In on P's site in zinc-blende InP (space group F-43m) (charge +2, spin 1, about C3v symmetry, nucleus: P with 4 In at 2.52 to 2.57 Å, 4.3 Å from the atom with the most spin, mean of 6 alike) was studied in HSE06 (remark: the ground state is unsure; the isotropic part lacks core polarization), where its isotropic ³¹P hyperfine coupling a equals 22.6 MHz and its axial ³¹P hyperfine coupling b (A∥ = a + 2b) equals 10.6 MHz.